Computed values

DD-PBE0 on HSE06 geometries gives the Se_Si–Se_Si center in elemental silicon-I (charge +1, spin 1/2, about D3d symmetry, nucleus: Si with 4 Si at 2.35 to 2.37 Å, 3.74 Å from the atom with the most spin, mean of 12 alike) (remark: probably depends on the cell's size; sensitive to the k-mesh; the isotropic part lacks core polarization) a ²⁹Si Fermi contact term of -11.5 MHz and a b(²⁹Si) (A∥ = a + 2b) of -0.48 MHz.